Task: estimate the PBEsol on HSE06 geometries result for a substitutional silver impurity (Ag(C)) in diamond (C) (charge -1, spin 1, about C3v symmetry, nucleus: C with 4 C at 1.54 to 1.56 Å, 2.97 Å from the atom with the most spin, mean of 3 alike).
Answer: isotropic ¹³C hyperfine coupling constant 3.90 MHz, ¹³C anisotropic hyperfine parameter b (A∥ = a + 2b) -0.47 MHz and Voronoi spin population of the atom 0.014 electrons

Q: What does PBEsol on HSE06 geometries give for P on Si's site next to Y on Hf's site in HfSiO4 (space group I41/amd) (charge -1, spin 1/2, about C1 symmetry, nucleus: Hf with 8 O at 2.08 to 2.28 Å, 3.45 Å from the atom with the most spin) (remark: this charge is never the stable one)?
A: The Voronoi spin population of the atom is 0.010 electrons.

Task: estimate the HSE06 on r2SCAN geometries result for an O atom (bonded to 2 In and 1 Ga; 3.69 Å from the defect) at interstitial H (charge +1; as a hydroxyl; nearest metals In at 2.4 Å, In at 2.4 Å, In at 3.0 Å, Ga at 3.1 Å and Ga at 3.1 Å) in In-Ga-O in the amorphous phase (In:Ga at. ratio 2:1) (remark: such values missed their lab check; a learned potential made the glass; the sign means little, as η is near 1).
Answer: ¹⁷O quadrupole coupling constant (C_Q) 4.98 MHz

Task: estimate the r2SCAN-D4//ωB97X-D3(BJ) result for the gas-phase ion-pair formation e⁻ + SbCl3(SMe2) → SbCl2(SMe2)⁺ + Cl⁻ + e⁻ (remark: not checked against measurements).
Answer: thermochemical threshold at 0 K 6.18 eV